{"compound": "GaZnLa", "space_group": "P63/mmc, No. 194", "system": "r2SCAN-relaxed structure", "method": "HSE06 + Boltzmann transport with a constant mean free path", "remark": "not checked against measurements", "three-axis average of the transverse orbital MR at a field-mean free path product of 100 T nm [%]": 2.0, "three-axis average of the transverse orbital MR at a field-mean free path product of 1000 T nm [%]": 71, "longitudinal orbital magnetoresistance Δρ/ρ at Bℓ = 100 T nm, averaged over three axes [%]": 0.64, "longitudinal orbital magnetoresistance Δρ/ρ at Bℓ = 1000 T nm, averaged over three axes [%]": 12}